DFT results

the GaAl4P2As3 (100) surface (space group #119) (4.0 Å film) was studied in hybrid DFT (HSE06), where its IP equals 6.11 eV. A neutral vacancy on the S sublattice (next to 1 Cr and 2 In) in a sheet of InCrS3 (indium chromium sulfide) (20-atom cell) was studied in DFT (r2SCAN) (remark: doubtful), where its IP equals 6.16 eV. Within hybrid DFT (HSE06), the (100) facet of Y2Sc2AlN5 (yttrium scandium aluminum nitride) (space group #12) (14.1 Å film) is found to have an IP of 2.95 eV. the KAcSeTe (11-20) surface (space group #160) (9.3 Å film) was studied in DFT (r2SCAN), where its IP equals 4.53 eV.